Relaxed structures from a DFT study of an As vacancy near the interface of Al2O3 on Ga-terminated GaAs(001)

They can include metastable forms and reference structures, such as a clean host or a free molecule. Learned potentials proposed many of the starting structures, and made any amorphous part.

A periodic cell (Al56As47Ga56H2O95, charge +3), relaxed in r2SCAN:
256
Lattice="11.3358 0 0 0 11.3358 0 -0.0466 0.1965 31.2178" pbc="T T T"
Ga 8.152 2.762 0.246
Ga 8.663 8.72 0.156
Ga 2.568 8.843 0.227
O 1.702 4.099 0.29
Ga 5.789 5.534 0.305
Ga 0.128 11.271 0.303
Ga 5.268 0.504 0.488
Ga 2.865 2.924 0.985
As 9.805 4.318 1.384
As 1.252 7.18 1.484
As 7.06 7.292 1.489
As 4.096 10.084 1.707
As 9.895 10.081 1.746
As 1.335 1.349 1.916
As 6.953 1.511 1.895
As 4.366 4.479 1.95
Ga 8.458 5.774 2.911
Ga 11.226 3.003 2.964
Ga 2.697 5.88 3.032
Ga 5.609 8.635 2.994
Ga 11.295 8.563 3.06
Ga 8.441 0.075 3.179
Ga 2.79 0.042 3.298
Ga 5.7 3.032 3.345
As 1.329 4.383 4.438
As 9.843 1.596 4.485
As 9.837 7.159 4.46
As 4.173 7.263 4.474
As 7.002 9.984 4.524
As 4.21 1.544 4.612
As 7.12 4.52 4.608
As 1.343 9.947 4.6
Ga 11.268 0.149 5.882
Ga 2.744 2.996 5.923
Ga 8.487 3.002 5.946
Ga 11.271 5.778 5.894
Ga 8.4 8.54 5.924
Ga 5.607 0.074 5.964
Ga 5.607 5.924 5.987
Ga 2.82 8.599 6.01
As 1.331 1.545 7.322
As 7.011 1.563 7.328
As 4.21 4.399 7.32
As 9.879 9.979 7.299
As 9.871 4.395 7.373
As 1.362 7.172 7.35
As 4.218 10.039 7.426
As 6.961 7.364 7.528
Ga 8.702 0.34 8.512
Ga 2.754 0.144 8.746
Ga 5.577 2.958 8.777
Ga 11.293 2.971 8.763
Ga 2.824 5.805 8.761
Ga 8.388 5.784 8.763
Ga -0.003 8.631 8.779
Ga 5.678 8.966 9.14
As 1.434 4.324 10.137
As 9.896 7.152 10.13
As 4.242 1.447 10.156
As 9.906 1.511 10.223
As 7.034 4.325 10.197
As 4.217 7.248 10.199
As 1.416 10.002 10.213
Ga 5.723 11.026 11.196
Ga -0.008 5.704 11.544
Ga 2.795 2.858 11.555
Ga 5.59 5.769 11.584
Ga 0.009 11.405 11.64
Ga 8.37 2.822 11.65
Ga 2.78 8.545 11.724
Ga 8.689 8.348 11.827
As 6.955 1.241 12.894
As 4.176 4.301 12.918
As 9.907 4.26 12.898
As 1.404 1.509 13.043
As 1.328 7.071 13.046
As 6.969 7.206 13.034
As 4.309 10.011 12.963
As 9.933 9.986 13.072
Ga 5.515 2.814 14.3
Ga 8.515 5.711 14.255
Ga 2.953 0.132 14.415
Ga 11.303 2.964 14.45
Ga 2.796 5.651 14.442
Ga -0.003 8.525 14.537
Ga 8.406 11.294 14.482
Ga 5.569 8.637 14.583
As 6.99 4.348 15.489
As 1.647 9.91 15.749
As 9.893 1.448 15.757
As 9.83 7.012 15.83
As 4.076 7.152 15.803
As 4.147 1.619 15.958
As 1.375 4.296 15.958
As 7.095 9.932 16.088
Ga 8.254 2.87 16.886
Ga 0.258 0.158 16.974
Ga 5.639 5.763 17.031
Ga 5.834 0.393 17.236
Ga 0.173 5.965 17.336
Ga 8.191 7.984 17.363
Ga 2.382 2.707 17.628
Ga 2.577 8.641 17.833
O 7.024 1.767 17.854
O 6.649 7.105 17.928
O 0.88 7.692 17.901
H 5.029 4.68 17.96
O 1.307 1.208 18.172
O 8.723 3.71 18.416
O 11.192 10.38 18.406
O 4.288 8.392 18.58
O 4.775 11.272 18.679
Al 11.057 8.686 18.831
O 11.26 5.082 18.919
O 9.395 7.981 18.861
O 2.846 3.878 18.986
O 2.345 9.985 19.245
Al 7.534 2.416 19.496
Al 5.793 7.592 19.536
Al 1.11 11.28 19.59
Al 10.029 3.869 19.672
Al 4.109 9.757 19.782
O 6.382 3.768 20.05
Al 5.191 0.816 20.122
Al 4.371 4.047 20.104
Al 1.373 4.759 20.152
O 4.872 6.022 20.166
O 6.907 0.772 20.293
O 9.135 2.299 20.273
O 0.346 3.164 20.335
O 1.864 6.62 20.283
O 6.083 9.328 20.296
O 7.304 6.89 20.393
Al 8.844 7.668 20.601
O 11.295 8.6 20.592
O 4.332 2.244 20.719
O 9.04 4.907 20.845
Al 7.231 5.174 20.805
O 10.878 11.27 20.75
O 1.845 0.877 21.006
Al 3.452 6.686 21.043
O 3.913 8.422 21.12
O 8.713 9.353 21.102
Al 7.309 10.493 21.17
O 4.284 11.016 21.178
Al 9.726 1.125 21.342
O 3.041 4.654 21.272
Al 0.551 7.075 21.423
O 0.294 5.289 21.649
Al 10.371 9.804 21.604
Al 0.888 2.21 21.673
Al 3.371 1.181 21.846
O 9.865 7.124 22.05
O 8.55 0.234 22.202
Al 4.988 9.265 22.304
Al 9.976 5.25 22.401
O 6.735 5.19 22.511
O 10.752 1.844 22.608
O 2.16 2.728 22.821
O 6.448 10.313 22.803
O 3.526 6.561 22.905
Al 2.953 4.472 23.037
O 1.027 7.676 23.029
O 6.027 7.861 23.029
O 6.653 2.093 23.252
O 9.002 3.843 23.3
Al 5.372 6.174 23.331
O 10.736 9.69 23.328
O 3.973 0.823 23.47
Al 7.211 3.779 23.504
O 4.606 4.375 23.609
O 3.684 9.389 23.604
Al 7.646 0.338 23.743
Al 10.626 7.609 23.847
Al 2.615 7.901 23.821
Al 9.828 2.45 24.001
O 10.62 5.812 24.03
Al 7.139 8.831 24.093
O 1.473 0.684 24.289
Al 5.322 1.6 24.28
O 8.232 10.176 24.545
Al 0.359 10.665 24.485
Al 3.053 10.885 24.482
Al 1.524 2.563 24.629
O 2.011 4.434 24.565
O 8.756 7.799 24.684
O 8.742 1.387 24.833
O 11.142 3.078 24.961
O 1.738 9.682 25.038
O 6.791 4.202 25.148
O 5.272 6.278 25.082
O 6.411 0.482 25.21
Al 4.978 4.446 25.404
Al 10.854 4.796 25.41
O 4.658 2.64 25.51
O 2.301 7.173 25.489
Al 9.457 9.384 25.514
O 10.995 8.165 25.587
O 6.096 8.947 25.616
O 10.581 10.781 25.833
Al 2.228 5.45 26.028
O 3.972 11.384 25.955
O 9.374 5.128 26.339
Al 5.83 7.328 26.346
Al 1.311 8.456 26.257
Al 7.776 1.157 26.419
O 2.017 2.304 26.389
Al 5.637 10.513 26.377
Al 8.946 7.089 26.512
Al 3.693 1.727 26.612
Al 7.582 4.568 26.697
O 3.737 4.852 26.663
O 0.61 5.226 26.752
O 7.319 6.497 26.816
O 7.919 2.788 27.042
O 8.848 8.906 27.104
O 4.588 7.223 27.591
Al 10.528 11.096 27.56
O 6.661 11.5 27.622
O 9.059 0.688 27.818
Al 0.858 2.303 27.79
O 6.049 4.523 27.813
O 2.081 9.011 27.777
O 4.83 9.83 27.865
O 0.693 0.557 28.034
O 10.671 3.165 28.002
O 9.932 6.914 28.009
Al 10.399 5.172 28.108
O 4.346 1.684 28.226
Al 4.508 5.526 28.267
Al 9.009 2.664 28.434
Al 3.742 8.533 28.407
O 10.998 9.702 28.512
O 8.643 4.513 28.782
Al 9.648 8.549 28.758
Al 4.838 11.319 28.771
Al 1.419 10.361 28.913
O 1.845 2.833 29.152
O 3.079 5.338 29.19
Al 7.691 11.466 29.215
Al 6.965 4.883 29.288
O 3.026 11.291 29.311
Al 3.136 1.722 29.54
O 0.11 5.359 29.593
O 5.716 6.08 29.725
O 8.419 9.853 29.724
Al 1.715 4.57 29.821
O 8.284 1.858 29.892
O 3.522 8.467 30.094
O 6.009 11.467 30.1
H 10.758 0.991 30.414
O 9.783 7.74 30.483
O 1.162 10.154 30.708
O 6.894 4.249 30.933
O 3.934 1.991 31.071
Ga 10.853 6.279 31.125

A periodic cell (Al56As47Ga56H2O95, charge +2, net moment 1 μB), relaxed in r2SCAN:
256
Lattice="11.3358 0 0 0 11.3358 0 -0.0466 0.1965 31.2178" pbc="T T T"
Ga 8.663 8.675 0.165
Ga 2.572 8.799 0.233
Ga 8.155 2.716 0.259
O 1.718 4.058 0.283
Ga 5.792 5.478 0.325
Ga 0.137 11.232 0.326
Ga 5.259 0.444 0.494
Ga 2.856 2.873 1
As 9.812 4.257 1.395
As 1.259 7.125 1.478
As 7.072 7.223 1.509
As 4.094 10.027 1.724
As 9.897 10.031 1.749
As 1.339 1.298 1.949
As 6.962 1.431 1.882
As 4.373 4.411 1.964
Ga 8.458 5.682 2.94
Ga 11.211 2.932 3.001
Ga 2.687 5.806 3.025
Ga 5.614 8.573 2.995
Ga 11.289 8.497 3.05
Ga 8.448 11.35 3.196
Ga 5.701 2.931 3.335
Ga 2.784 11.309 3.328
As 9.837 1.52 4.533
As 1.331 4.31 4.453
As 9.848 7.086 4.457
As 4.171 7.187 4.454
As 7 9.926 4.534
As 4.224 1.465 4.641
As 7.152 4.338 4.626
As 1.296 9.891 4.61
Ga 2.74 2.909 5.932
Ga 5.583 5.74 5.868
Ga 11.264 5.698 5.898
Ga 8.47 8.534 5.899
Ga 5.683 0.063 6.006
Ga 11.223 0.067 5.956
Ga 2.774 8.521 5.951
Ga 8.463 2.819 6.078
As 4.214 4.308 7.321
As 1.371 7.096 7.338
As 7.052 7.114 7.332
As 1.339 1.47 7.359
As 9.877 4.306 7.388
As 4.169 10.016 7.36
As 9.823 9.955 7.386
As 7.105 1.313 7.559
Ga 5.362 8.313 8.532
Ga 5.654 2.9 8.743
Ga 2.77 5.682 8.744
Ga 11.302 8.541 8.726
Ga 11.243 2.855 8.784
Ga 8.464 5.72 8.802
Ga 2.73 11.389 8.806
Ga 8.4 11.035 9.146
As 4.173 1.533 10.141
As 1.326 4.317 10.145
As 9.839 1.422 10.221
As 7.023 4.324 10.208
As 4.138 7.14 10.223
As 9.824 7.232 10.154
As 1.318 9.996 10.219
Ga 8.386 8.984 11.233
Ga 11.279 5.805 11.529
Ga 8.449 2.886 11.611
Ga 2.748 2.964 11.584
Ga 5.667 5.826 11.627
Ga 11.308 0.136 11.698
Ga 2.741 8.61 11.651
Ga 5.452 0.337 11.792
As 7.069 7.444 12.839
As 9.911 4.347 12.908
As 4.176 4.391 12.933
As 1.327 7.14 13.028
As 4.256 10.019 13.021
As 9.855 9.999 12.992
As 7.053 1.516 13.13
As 1.405 1.572 13.065
Ga 8.504 5.89 14.139
Ga 5.492 3.012 14.428
Ga 11.298 3.035 14.45
Ga 2.79 5.738 14.442
Ga 2.906 0.196 14.455
Ga 5.636 8.633 14.54
Ga 11.28 8.598 14.465
Ga 8.474 11.316 14.512
As 7.026 4.545 15.503
As 1.58 9.97 15.739
As 9.891 1.532 15.782
As 9.833 7.076 15.807
As 4.061 7.254 15.811
As 4.141 1.678 15.985
As 1.385 4.354 15.957
As 7.105 9.983 16.083
Ga 8.235 2.968 16.864
Ga 0.236 0.217 16.976
Ga 5.634 5.867 17.023
Ga 5.837 0.433 17.228
Ga 0.172 6.007 17.323
Ga 8.209 8.043 17.352
Ga 2.388 2.746 17.619
O 7.014 1.833 17.833
Ga 2.613 8.657 17.764
O 6.662 7.188 17.94
O 0.897 7.72 17.892
H 5.019 4.782 17.952
O 1.306 1.251 18.175
O 8.71 3.754 18.427
O 11.186 10.421 18.409
O 4.3 8.414 18.607
O 4.79 11.283 18.676
Al 11.084 8.721 18.82
O 11.26 5.113 18.912
O 9.418 8.015 18.856
O 2.85 3.91 18.989
O 2.342 10.01 19.214
Al 7.543 2.453 19.475
Al 5.809 7.627 19.543
Al 1.118 11.31 19.57
Al 10.033 3.898 19.664
Al 4.076 9.776 19.786
O 6.383 3.796 20.05
Al 5.201 0.83 20.115
Al 4.381 4.068 20.105
Al 1.382 4.78 20.137
O 4.894 6.058 20.189
O 6.919 0.789 20.279
O 9.144 2.317 20.256
O 0.351 3.189 20.325
O 1.874 6.632 20.279
O 7.326 6.915 20.395
O 6.074 9.339 20.363
Al 8.866 7.695 20.59
O -0.026 8.621 20.588
O 4.344 2.263 20.713
Al 7.236 5.201 20.804
O 10.89 11.294 20.754
O 9.045 4.92 20.851
O 1.854 0.901 20.995
Al 3.459 6.711 21.042
O 3.875 8.454 21.137
O 8.727 9.379 21.101
Al 7.323 10.519 21.178
O 4.283 11.041 21.174
Al 9.731 1.148 21.332
O 3.056 4.672 21.273
Al 0.562 7.092 21.416
O 0.304 5.305 21.646
Al 10.389 9.824 21.597
Al 0.895 2.231 21.66
Al 3.377 1.205 21.84
O 9.882 7.142 22.045
O 8.559 0.26 22.203
Al 5.011 9.282 22.278
Al 9.987 5.263 22.396
O 6.746 5.205 22.514
O 10.76 1.868 22.598
O 2.168 2.74 22.814
O 6.463 10.338 22.815
O 3.539 6.572 22.908
Al 2.966 4.486 23.035
O 1.042 7.689 23.024
O 6.037 7.876 23.025
O 6.663 2.107 23.255
O 9.011 3.855 23.303
Al 5.382 6.189 23.328
O 10.747 9.701 23.323
O 3.981 0.844 23.468
Al 7.22 3.793 23.504
O 4.617 4.381 23.611
O 3.711 9.406 23.604
Al 7.656 0.345 23.745
Al 10.641 7.619 23.837
Al 2.633 7.92 23.814
Al 9.835 2.459 23.997
O 10.63 5.822 24.027
Al 7.147 8.841 24.092
O 1.482 0.689 24.283
Al 5.333 1.611 24.281
O 8.245 10.183 24.549
Al 0.371 10.668 24.483
Al 3.069 10.895 24.471
Al 1.534 2.568 24.622
O 2.02 4.439 24.563
O 8.765 7.803 24.683
O 8.757 1.39 24.832
O 11.153 3.083 24.956
O 1.754 9.684 25.028
O 5.287 6.285 25.08
O 6.421 0.488 25.21
O 6.804 4.208 25.151
Al 4.992 4.453 25.404
Al 10.865 4.801 25.404
O 4.672 2.646 25.516
O 2.315 7.178 25.481
Al 9.468 9.382 25.514
O 11.008 8.168 25.578
O 6.111 8.948 25.619
O 10.597 10.775 25.834
O 3.982 11.39 25.948
Al 2.238 5.455 26.026
Al 1.323 8.457 26.247
O 9.384 5.122 26.335
Al 5.846 7.328 26.349
Al 7.788 1.148 26.418
O 2.025 2.301 26.384
Al 5.643 10.514 26.373
Al 8.957 7.085 26.509
Al 3.703 1.729 26.612
Al 7.594 4.562 26.705
O 3.748 4.857 26.658
O 0.619 5.227 26.747
O 7.332 6.494 26.819
O 7.925 2.778 27.042
O 8.863 8.9 27.104
O 4.607 7.216 27.597
Al 10.536 11.082 27.563
O 6.671 11.486 27.619
O 9.067 0.673 27.811
Al 0.864 2.289 27.785
O 6.055 4.516 27.809
O 2.084 9.002 27.77
O 4.828 9.822 27.851
O 0.7 0.544 28.033
O 10.676 3.151 27.996
O 9.945 6.904 28.004
Al 10.406 5.161 28.105
O 4.349 1.672 28.229
Al 4.513 5.519 28.273
Al 9.015 2.646 28.434
Al 3.746 8.524 28.4
O 11.002 9.69 28.52
O 8.643 4.5 28.773
Al 9.654 8.534 28.767
Al 4.836 11.304 28.769
Al 1.423 10.342 28.921
O 1.854 2.817 29.144
O 3.066 5.336 29.17
Al 7.691 11.439 29.218
Al 6.964 4.851 29.295
O 3.026 11.272 29.303
Al 3.136 1.7 29.544
O 0.11 5.331 29.595
O 5.707 6.036 29.742
O 8.42 9.823 29.727
Al 1.72 4.55 29.82
O 8.288 1.83 29.886
O 3.525 8.454 30.084
O 6.007 11.433 30.095
H 10.779 0.959 30.432
O 9.783 7.704 30.481
O 1.173 10.122 30.714
O 6.899 4.201 30.932
O 3.929 1.942 31.079
Ga 10.851 6.239 31.138

A periodic cell (Al56As47Ga56H2O95, charge +2, net moment 1 μB), relaxed in r2SCAN:
256
Lattice="11.3358 0 0 0 11.3358 0 -0.0466 0.1965 31.2178" pbc="T T T"
Ga 8.668 8.717 0.163
Ga 2.569 8.842 0.235
Ga 8.156 2.76 0.257
O 1.713 4.1 0.279
Ga 5.791 5.53 0.315
Ga 0.131 11.273 0.312
Ga 5.267 0.502 0.496
Ga 2.865 2.924 0.989
As 9.807 4.316 1.392
As 1.253 7.18 1.491
As 7.061 7.29 1.492
As 4.097 10.082 1.713
As 9.895 10.083 1.749
As 1.336 1.351 1.922
As 6.952 1.509 1.9
As 4.365 4.477 1.957
Ga 8.458 5.772 2.918
Ga 11.228 3.001 2.975
Ga 2.698 5.878 3.041
Ga 5.607 8.631 2.999
Ga 11.294 8.565 3.066
Ga 8.44 0.073 3.186
Ga 2.788 0.041 3.302
Ga 5.7 3.032 3.354
As 1.329 4.382 4.449
As 9.841 1.595 4.493
As 9.838 7.158 4.466
As 4.171 7.261 4.483
As 7 9.981 4.529
As 4.208 1.542 4.621
As 7.121 4.519 4.615
As 1.341 9.947 4.609
Ga 11.268 0.149 5.886
Ga 2.744 2.993 5.929
Ga 8.487 3.005 5.949
Ga 11.27 5.779 5.899
Ga 8.398 8.538 5.925
Ga 5.606 0.071 5.969
Ga 5.603 5.92 5.989
Ga 2.816 8.601 6.013
As 1.327 1.547 7.332
As 7.009 1.563 7.332
As 4.206 4.398 7.329
As 9.875 9.977 7.303
As 9.867 4.399 7.382
As 1.358 7.174 7.36
As 4.218 10.037 7.436
As 6.962 7.359 7.531
Ga 8.695 0.336 8.514
Ga 2.753 0.142 8.746
Ga 5.574 2.956 8.781
Ga 11.287 2.972 8.764
Ga 2.821 5.808 8.763
Ga 8.383 5.783 8.766
Ga -0.01 8.631 8.784
Ga 5.681 8.958 9.141
As 1.424 4.332 10.141
As 9.878 7.163 10.138
As 4.236 1.446 10.164
As 9.897 1.51 10.226
As 7.025 4.327 10.205
As 4.213 7.247 10.209
As 1.41 10.004 10.218
Ga 5.714 11.028 11.213
Ga -0.018 5.712 11.549
Ga 8.363 2.822 11.643
Ga 2.787 2.867 11.557
Ga 5.586 5.769 11.587
Ga -0.002 11.405 11.634
Ga 2.773 8.546 11.718
Ga 8.655 8.36 11.826
As 6.944 1.25 12.904
As 4.163 4.31 12.928
As 9.895 4.264 12.899
As 1.393 1.514 13.04
As 4.296 10.007 12.977
As 1.321 7.078 13.052
As 6.954 7.208 13.052
As 9.916 9.988 13.068
Ga 5.505 2.821 14.298
Ga 8.507 5.708 14.253
Ga 2.935 0.139 14.405
Ga 11.288 2.962 14.442
Ga 2.79 5.659 14.448
Ga -0.011 8.534 14.528
Ga 8.395 11.298 14.477
Ga 5.539 8.622 14.602
As 6.979 4.355 15.499
As 1.624 9.933 15.746
As 9.877 1.453 15.763
As 9.827 7.012 15.825
As 4.028 7.162 15.855
As 4.138 1.619 15.958
As 1.364 4.293 15.954
As 7.087 9.931 16.088
Ga 8.239 2.871 16.882
Ga 0.244 0.165 16.966
Ga 5.628 5.767 17.024
Ga 5.824 0.388 17.23
Ga 0.171 5.964 17.329
Ga 8.195 7.987 17.355
Ga 2.379 2.708 17.615
Ga 2.611 8.61 17.77
O 7.01 1.767 17.861
O 6.654 7.107 17.927
O 0.888 7.683 17.893
H 5.035 4.689 17.982
O 1.299 1.213 18.17
O 8.714 3.701 18.422
O 11.183 10.386 18.405
O 4.307 8.39 18.604
O 4.778 11.252 18.682
Al 11.077 8.687 18.819
O 11.256 5.079 18.918
O 9.407 7.985 18.856
O 2.839 3.875 18.985
O 2.336 9.974 19.219
Al 7.535 2.417 19.494
Al 5.801 7.592 19.531
Al 1.114 11.278 19.57
Al 10.027 3.867 19.669
Al 4.073 9.749 19.785
Al 5.195 0.801 20.118
O 6.384 3.768 20.059
Al 4.375 4.042 20.095
Al 1.375 4.752 20.14
O 4.886 6.032 20.179
O 6.91 0.761 20.3
O 9.133 2.297 20.28
O 0.343 3.161 20.334
O 1.867 6.608 20.278
O 7.319 6.892 20.389
O 6.071 9.312 20.361
Al 8.858 7.672 20.591
O -0.032 8.597 20.586
O 4.339 2.236 20.709
O 9.043 4.904 20.847
Al 7.233 5.178 20.804
O 10.884 11.271 20.752
O 1.849 0.875 20.998
Al 3.454 6.686 21.038
O 3.869 8.429 21.136
O 8.722 9.356 21.102
Al 7.318 10.494 21.184
O 4.278 11.013 21.18
Al 9.73 1.123 21.343
O 3.054 4.65 21.268
Al 0.558 7.071 21.417
O 0.301 5.285 21.65
Al 10.385 9.8 21.596
Al 0.892 2.205 21.666
Al 3.374 1.181 21.84
O 9.875 7.124 22.046
O 8.556 0.236 22.21
Al 5 9.267 22.275
Al 9.982 5.25 22.397
O 6.745 5.194 22.514
O 10.758 1.842 22.609
O 2.164 2.727 22.814
O 6.456 10.317 22.819
O 3.532 6.552 22.905
Al 2.964 4.474 23.032
O 1.036 7.676 23.023
O 6.03 7.863 23.027
O 6.661 2.096 23.255
O 9.009 3.844 23.302
Al 5.379 6.177 23.326
O 10.744 9.69 23.323
O 3.979 0.83 23.467
Al 7.218 3.783 23.504
O 4.616 4.37 23.609
O 3.701 9.392 23.603
Al 7.651 0.34 23.749
Al 10.634 7.611 23.841
Al 2.628 7.905 23.809
Al 9.834 2.45 24
O 10.625 5.813 24.028
Al 7.136 8.842 24.089
O 1.48 0.684 24.285
Al 5.328 1.605 24.28
Al 0.367 10.665 24.481
Al 3.065 10.884 24.474
Al 1.53 2.564 24.622
O 2.02 4.432 24.561
O 8.238 10.18 24.553
O 8.763 7.801 24.684
O 8.75 1.389 24.836
O 11.149 3.079 24.959
O 1.747 9.683 25.03
O 5.28 6.279 25.079
O 6.416 0.487 25.213
O 6.799 4.204 25.151
Al 4.986 4.447 25.402
Al 10.857 4.797 25.408
O 4.665 2.641 25.513
O 2.31 7.174 25.48
Al 9.465 9.383 25.512
O 11.004 8.167 25.581
O 6.1 8.95 25.618
O 10.591 10.779 25.831
Al 2.234 5.451 26.023
O 3.977 11.385 25.951
Al 1.32 8.457 26.249
O 9.378 5.128 26.338
Al 5.836 7.33 26.343
Al 7.781 1.156 26.421
O 2.021 2.303 26.385
Al 5.64 10.516 26.379
Al 8.95 7.091 26.51
Al 3.696 1.726 26.611
Al 7.587 4.568 26.703
O 3.744 4.855 26.657
O 0.615 5.227 26.746
O 7.324 6.499 26.816
O 7.921 2.787 27.044
O 8.856 8.907 27.103
O 4.595 7.227 27.589
Al 10.532 11.094 27.559
O 6.667 11.498 27.623
O 9.065 0.688 27.815
Al 0.86 2.303 27.785
O 6.05 4.524 27.811
O 2.083 9.013 27.77
O 4.83 9.832 27.865
O 0.696 0.557 28.031
O 10.673 3.165 28
O 9.936 6.914 28.006
Al 10.399 5.173 28.108
O 4.347 1.683 28.226
Al 4.509 5.53 28.265
Al 9.011 2.662 28.436
Al 3.743 8.534 28.405
O 11.001 9.701 28.513
O 8.639 4.514 28.774
Al 9.651 8.549 28.763
Al 4.838 11.319 28.776
Al 1.421 10.359 28.917
O 1.85 2.836 29.143
O 3.064 5.354 29.166
Al 7.692 11.464 29.221
Al 6.961 4.877 29.291
O 3.025 11.292 29.309
Al 3.137 1.722 29.541
O 0.106 5.357 29.593
O 5.706 6.068 29.729
O 8.421 9.851 29.724
Al 1.714 4.574 29.813
O 8.285 1.857 29.893
O 3.515 8.472 30.09
O 6.009 11.466 30.102
H 10.768 0.99 30.413
O 9.785 7.737 30.482
O 1.164 10.155 30.71
O 6.897 4.245 30.934
O 3.935 1.99 31.07
Ga 10.858 6.276 31.135
